Calculated properties

Formula	System	Functional	Remark	Result
clean (0001) surface of ruthenium	reaction [C7H5O]* + Hf(NMe2)4 → NMe2* + [C7H5O]Hf(NMe2)3* (Hf(NMe2)4 = tetrakis(dimethylamido)hafnium) at a full inhibitor layer of benzaldehyde (bound by benzaldehyde → C7H5O* + ½ H2; 2.5 per nm²), cell footprint 1.57 nm², gas pressure set to 10 Pa	transition-state theory on r2SCAN+rVV10	not checked against measurements; from a constrained structure, not a true saddle; the final products' energy is unknown; with estimated vibrations	log10 of the site-normalised net rate (s⁻¹) at 150 °C, parallel reactions not considered -21.8; log10 of the site-normalised net rate (s⁻¹) at 250 °C, parallel reactions not considered -18.9; log10 of the site-normalised net rate (s⁻¹) at 350 °C, parallel reactions not considered -16.9
a-Si₃N₄ surface bearing 4.3 NH₂ groups and 4.3 NH groups per nm²	reaction N-H* + Hf(OiPr)4 → N-Hf(OiPr)3* + iPrOH (Hf(OiPr)4 = tetraisopropoxohafnium) at a full inhibitor layer of acetic acid (bound by AcOH + NH2* → C2H3O2* + NH3; 4.3 per nm²), cell footprint 1.16 nm², gas pressure set to 10 Pa	transition-state theory on optB88-vdW//r2SCAN+rVV10	not checked against measurements; crowded by its periodic images; its edge-sharing tetrahedra may be unusually reactive; one patch of a glass that a learned potential made; the slab has a lower form; with estimated vibrations	log10 of the site-normalised net rate (s⁻¹) at 150 °C, parallel reactions not considered -10.1; log10 of the site-normalised net rate (s⁻¹) at 250 °C, parallel reactions not considered -9.5; log10 of the site-normalised net rate (s⁻¹) at 350 °C, parallel reactions not considered -9.0
methylated amorphous SiO₂ as a model for SiOCH, with 2.8 Si–CH₃ nm⁻² and 1.4 OH nm⁻²	reaction BuCHCH2 → C6H12(CH3)* (in which the surface's Si-C bond parts, with what it took from the surface in brackets; BuCHCH2 = 1-hexene), cell footprint 1.45 nm², gas pressure set to 10 Pa	transition-state theory on optB88-vdW//r2SCAN+rVV10	r2SCAN+rVV10 missed its lab check on sticking probabilities; one patch of a glass that a learned potential made; the slab may have a lower form; with estimated vibrations	log10 of the site-normalised net rate (s⁻¹) at 150 °C, parallel reactions not considered -34.2; log10 of the site-normalised net rate (s⁻¹) at 250 °C, parallel reactions not considered -28.0; log10 of the site-normalised net rate (s⁻¹) at 350 °C, parallel reactions not considered -23.7; log10 of the site-normalised net rate (s⁻¹) at 450 °C, parallel reactions not considered -20.5
amorphous HfO₂ with 6.7×10¹⁴ OH/cm²	reaction O-[C4H12NSi]* + HfI4 → O-HfI3* + [C4H12NSi]I at a full inhibitor layer of bis(dimethylamino)dimethylsilane (bound by SiMe2(NMe2)2 + H* → SiC4H12N* + C2H7N; 1.7 per nm²), cell footprint 1.19 nm², gas pressure set to 10 Pa	transition-state theory on rev-vdW-DF2//r2SCAN+rVV10	not checked against measurements; an unconfirmed saddle; one patch of a glass that a learned potential made; with estimated vibrations	log10 of the site-normalised net rate (s⁻¹) at 150 °C, parallel reactions not considered -19.5; log10 of the site-normalised net rate (s⁻¹) at 250 °C, parallel reactions not considered -16.3; log10 of the site-normalised net rate (s⁻¹) at 350 °C, parallel reactions not considered -14.1
TiN(111) capped by 1 ML O in the next-layer N positions, with one in three O bearing H	reaction Ru(tmm)(CO)3 → Ru(tmm)(CO)2* + CO (Ru(tmm)(CO)3 = tricarbonyl(trimethylenemethane)ruthenium) at a full inhibitor layer of trimethoxy(propyl)silane (bound by Si(nPr)(OMe)3 + H* → SiC5H13O2* + CH4O; 1.8 per nm²), less one molecule per cell,, cell footprint 1.62 nm², gas pressure set to 10 Pa	transition-state theory on rev-vdW-DF2//r2SCAN+rVV10	not checked against measurements; a spectator ligand has slipped on or left its metal; from a constrained structure, not a true saddle; other bonds change too; the top may be a constrained point on the way into the layer; with estimated vibrations	log10 of the site-normalised net rate (s⁻¹) at 150 °C, parallel reactions not considered -18.9; log10 of the site-normalised net rate (s⁻¹) at 250 °C, parallel reactions not considered -15.3; log10 of the site-normalised net rate (s⁻¹) at 350 °C, parallel reactions not considered -12.9
amorphous Al2O3 with 7.2 OH per nm²	reaction [C5H7O2]* + Mo(MeCp)(CO)2(NO) → [C5H7O2]Mo(MeCp)(CO)(NO)* + CO (Mo(MeCp)(CO)2(NO) = dicarbonyl(methylcyclopentadienyl)(nitrosyl)molybdenum) at a full inhibitor layer of acetylacetone (enol) (bound by Hacac + OH* → C5H7O2* + H2O; 3.6 per nm²), 1.11 nm² cell, gas at 10 Pa	transition-state theory on rev-vdW-DF2//r2SCAN+rVV10	not checked against measurements; an unconfirmed saddle; one patch of a glass that a learned potential made; the slab has a lower form; with estimated vibrations	log10 of the site-normalised net rate (s⁻¹) at 150 °C, parallel reactions not considered -16.8; log10 of the site-normalised net rate (s⁻¹) at 250 °C, parallel reactions not considered -14.1; log10 of the site-normalised net rate (s⁻¹) at 350 °C, parallel reactions not considered -12.2
clean (111) surface of copper	reaction RuCp2 → C10H9Ru* + H* (by C-H scission; RuCp2 = bis(cyclopentadienyl)ruthenium) at a full inhibitor layer of aniline (bound by aniline → C6H6N* + ½ H2; 5.4 per nm²), cell footprint 1.48 nm², gas pressure set to 10 Pa	transition-state theory on r2SCAN+rVV10	not checked against measurements; a surface atom is drawn up, over an unknown barrier; from a constrained structure, not a true saddle; the final products' energy is unknown; with estimated vibrations	log10 of the site-normalised net rate (s⁻¹) at 150 °C, parallel reactions not considered -35.0; log10 of the site-normalised net rate (s⁻¹) at 250 °C, parallel reactions not considered -28.2; log10 of the site-normalised net rate (s⁻¹) at 350 °C, parallel reactions not considered -23.6
hydroxylated monoclinic ZrO₂(1̄11) facet bearing 4.5 bridging OH groups per square nanometer	reaction C4H12NOSi* + H2O → C4H13NOSi + OH* at a full inhibitor layer of bis(dimethylamino)dimethylsilane (bound by SiMe2(NMe2)2 + H* → SiC4H12N* + C2H7N; 2.3 per nm²), cell footprint 1.33 nm², gas pressure set to 10 Pa	transition-state theory on rev-vdW-DF2//r2SCAN+rVV10	r2SCAN+rVV10 missed its lab check on layers' densities and losses; a higher saddle may lie on the way	log10 of the site-normalised net rate (s⁻¹) at 150 °C, parallel reactions not considered -5.5; log10 of the site-normalised net rate (s⁻¹) at 250 °C, parallel reactions not considered -4.4; log10 of the site-normalised net rate (s⁻¹) at 350 °C, parallel reactions not considered -3.6; log10 of the site-normalised net rate (s⁻¹) at 450 °C, parallel reactions not considered -3.0
a-MoO₃ surface (4.1 OH nm⁻²) representing the native oxide of molybdenum	reaction BuPO3H2 → O2P(OH)Bu* + H* (by O-H scission; BuPO3H2 = butylphosphonic acid), cell footprint 1.46 nm², gas pressure set to 10 Pa	transition-state theory on ωB97M-V//r2SCAN+rVV10	r2SCAN+rVV10 missed its lab check on sticking probabilities; a higher saddle may lie on the way; no saddle was found; one patch of a glass that a learned potential made; the path is probably at a poor site; the product can fall back, so it assumes a further step that takes 1 s	log10 of the site-normalised net rate (s⁻¹) at 150 °C, parallel reactions not considered -3.4; log10 of the site-normalised net rate (s⁻¹) at 250 °C, parallel reactions not considered -3.8; log10 of the site-normalised net rate (s⁻¹) at 350 °C, parallel reactions not considered -5.9; log10 of the site-normalised net rate (s⁻¹) at 450 °C, parallel reactions not considered -7.4
clean (110) surface of molybdenum	reaction MoOCl4 → MoCl4* + O* at a full inhibitor layer of butylphosphonic acid (bound by BuPO3H2 → PC4H10O3* + ½ H2; 5.9 per nm²), cell footprint 1.54 nm², gas pressure set to 10 Pa	transition-state theory on rev-vdW-DF2//r2SCAN+rVV10	not checked against measurements; each molecule is taken to wait as the bound ion; from a constrained structure, not a true saddle; its electronic state is in doubt; other bonds change too; the adsorbed precursor is ionized, so this holds only at about one per cell; the final products' energy is unknown; the inhibitors move aside, over an unknown barrier; the top may be a constrained point on the way into the layer; with estimated vibrations	log10 of the site-normalised net rate (s⁻¹) at 250 °C, parallel reactions not considered -70.7; log10 of the site-normalised net rate (s⁻¹) at 400 °C, parallel reactions not considered -53.7; log10 of the site-normalised net rate (s⁻¹) at 550 °C, parallel reactions not considered -43.9
clean (110) surface of tungsten	reaction Hf(NMe2)4 → C8H23HfN4* + H* (by C-H scission; Hf(NMe2)4 = tetrakis(dimethylamido)hafnium) at a full inhibitor layer of methanethiol (bound by MeSH → CH3S* + ½ H2; 8.1 per nm²), cell footprint 1.48 nm², gas pressure set to 10 Pa	transition-state theory on r2SCAN+rVV10	not checked against measurements; a product has no bond to the surface, and might desorb; with estimated vibrations	log10 of the site-normalised net rate (s⁻¹) at 150 °C, parallel reactions not considered -36.4; log10 of the site-normalised net rate (s⁻¹) at 250 °C, parallel reactions not considered -30.8; log10 of the site-normalised net rate (s⁻¹) at 350 °C, parallel reactions not considered -26.9
Cu₂O(100) with a bridging OH density of 5.6 nm⁻², as a model of the native oxide on Cu	reaction [C4H12NSi]* + Ru(tmm)(CO)3 → [C4H12NSi]Ru(tmm)(CO)2* + CO (Ru(tmm)(CO)3 = tricarbonyl(trimethylenemethane)ruthenium) at a full inhibitor layer of bis(dimethylamino)dimethylsilane (bound by SiMe2(NMe2)2 + H* → SiC4H12N* + C2H7N; 1.4 per nm²), less one molecule per cell,, cell footprint 1.43 nm², gas pressure set to 10 Pa	transition-state theory on rev-vdW-DF2//r2SCAN+rVV10	not checked against measurements; an unconfirmed saddle; with estimated vibrations	log10 of the site-normalised net rate (s⁻¹) at 150 °C, parallel reactions not considered -20.0; log10 of the site-normalised net rate (s⁻¹) at 250 °C, parallel reactions not considered -16.3; log10 of the site-normalised net rate (s⁻¹) at 350 °C, parallel reactions not considered -13.8
amorphous Ta₂O₅ with 4.7×10¹⁴ OH/cm²	reaction C5H13O3Si* + H* → C5H14O3Si at a full inhibitor layer of trimethoxy(propyl)silane (bound by Si(nPr)(OMe)3 + H* → SiC5H13O2* + CH4O; 1.6 per nm²), simulation cell cross-section 1.27 nm²	transition-state theory on optB88-vdW//r2SCAN+rVV10	r2SCAN+rVV10 missed its lab check on layers' densities and losses; a higher saddle may lie on the way; one patch of a glass that a learned potential made; other bonds change too; the loss may only thin the layer; the slab has a lower form	log10 of the site-normalised net rate (s⁻¹) at 150 °C, parallel reactions not considered -8.3; log10 of the site-normalised net rate (s⁻¹) at 250 °C, parallel reactions not considered -2.7; log10 of the site-normalised net rate (s⁻¹) at 350 °C, parallel reactions not considered 0.9; log10 of the site-normalised net rate (s⁻¹) at 450 °C, parallel reactions not considered 2.6
clean (111) surface of platinum	reaction Ru(C6H6)(chd) → C12H13Ru* + H* (by C-H scission; Ru(C6H6)(chd) = (benzene)(1,3-cyclohexadiene)ruthenium), cell footprint 1.07 nm², gas pressure set to 10 Pa	transition-state theory on r2SCAN+rVV10	this method missed its lab check on sticking probabilities; a lower, reacted state exists; its electronic state is in doubt; the saddle may be that of another motion	log10 of the site-normalised net rate (s⁻¹) at 150 °C, parallel reactions not considered 4.2; log10 of the site-normalised net rate (s⁻¹) at 250 °C, parallel reactions not considered 4.2; log10 of the site-normalised net rate (s⁻¹) at 350 °C, parallel reactions not considered 4.1; log10 of the site-normalised net rate (s⁻¹) at 450 °C, parallel reactions not considered 4.1
amorphous TiO2 with 4.1 OH per nm²	reaction C3H9Si* + H2 → C3H10Si + H* at a full inhibitor layer of (dimethylamino)trimethylsilane (bound by SiMe3(NMe2) + H* → SiC3H9* + C2H7N; 3.4 per nm²), 1.46 nm² cell, gas at 10 Pa	transition-state theory on ωB97M-V//r2SCAN+rVV10	r2SCAN+rVV10 missed its lab check on layers' densities and losses; one patch of a glass that a learned potential made; with estimated vibrations	log10 of the site-normalised net rate (s⁻¹) at 150 °C, parallel reactions not considered -25.2; log10 of the site-normalised net rate (s⁻¹) at 250 °C, parallel reactions not considered -19.9; log10 of the site-normalised net rate (s⁻¹) at 350 °C, parallel reactions not considered -16.3; log10 of the site-normalised net rate (s⁻¹) at 450 °C, parallel reactions not considered -13.7
AlN(0001) slab in which three of every four top aluminum atoms carry NH₂ and the fourth carries NH₃	reaction N-H* + Mo(NMe2)4 → N-Mo(NMe2)3* + HNMe2 (Mo(NMe2)4 = tetrakis(dimethylamido)molybdenum), cell footprint 1.00 nm², gas pressure set to 10 Pa	transition-state theory on HSE06-D3(BJ)//r2SCAN+rVV10	r2SCAN+rVV10 missed its lab check on sticking probabilities; a lower path may exist; a structure isn't fully relaxed; crowded by its periodic images; its electronic state is in doubt; the polar slab has an unscreened field	log10 of the site-normalised net rate (s⁻¹) at 150 °C, parallel reactions not considered -17.4; log10 of the site-normalised net rate (s⁻¹) at 250 °C, parallel reactions not considered -15.0; log10 of the site-normalised net rate (s⁻¹) at 350 °C, parallel reactions not considered -13.3; log10 of the site-normalised net rate (s⁻¹) at 450 °C, parallel reactions not considered -12.0